DFT results

crystal; symmetry; case; method; remark; result; measured
NbWSe2Te2; P3m1; -; DFT-PBE; doubtful: the average over energy may be far from the value at the Fermi level itself, and can even change the other way; density of states N(E) averaged over approximately E_F ± 0.4 eV 0.453 states/eV per atom; -
Y3Au2(100) surface; P4/mbm; 8.0 Å thick film; DFT-PBEsol; -; surface energy σ 1.31 J m-2; -
rutile-type SiO2(001) surface; -; 6.7 Å thick film; DFT-PBE; -; surface energy σ 2.73 J m-2; SiO2 (phase not stated): mean surface energy = 0.307 J/m² (silica)
Zn4ZrSnSiGeN8; P1; -; DFT-PBE; -; "directionally averaged hole effective mass (harmonic mean) 0.621 m_e; ΔE_mix vs. P1 Zn4Sn2SiGeN8 and P1 Zn4Zr2SiGeN8 0.191 meV per atom"; -